Simulation summary

monoclinic yttrium tantalum nitride (YTa3N6) (space group P2_1/m), arsenic incorporated on the nitrogen sublattice (site 6 of 6), site fraction 1/24 by LDA (remark: doubtful: the cells may differ in a second way, such as a distortion that only some of them made, so their differences needn't come from the stated change) => calculated maximum gap around the Fermi energy 0.493 eV, calculated HOMO-LUMO gap 0.493 eV
calcium chloride (CaCl2), (101)-oriented slab, ~14 Å thick, outermost Cl replaced by F by r²SCAN => calculated Eg (direct) 5.512 eV
monoclinic Hg6 S1 Se5 (space group Cm), neutral selenium monovacancy (site 4 of 5), relative to the pure elements, supercell of 24 atoms by r²SCAN (remark: doubtful: it includes the strain energy of another functional's geometry) => formation energy E_f 1.19 eV
Ba3Nb2TiO9 (space group P-3m1), neutral F interstitial, 30-atom cell, from the pure elements by r²SCAN => formation energy E_f -0.97 eV
orthorhombic lithium niobium oxide (Li3NbO4) (space group Pmn2_1), neutral lithium-on-niobium antisite defect, simulation box of 32 atoms by r²SCAN0 (remark: doubtful) => calculated maximum gap around the Fermi energy 4.392 eV
monoclinic Fe1 Nb2 S1 Te5 (space group Cm) by rVV10 => volume 26.8 Å^3/atom
In4GaAsSb4 (space group I-4m2) by SevenNet-l3i5 (machine-learned potential) (remark: without LO-TO splitting) => highest optical phonon frequency at Γ 190 cm^-1
tetragonal Ge1 O8 Zr3 (space group I-42m), lanthanum incorporated on the zirconium sublattice (4-fold site), site fraction 1/6 by DD-RSH-CAM => calculated maximum gap around the Fermi energy 5.172 eV, calculated HOMO-LUMO gap 0.000 eV, net spin magnetization integrated over the cell 1 Bohr magnetons, highest spin magnetic moment among all atomic sites 0.198 Bohr magnetons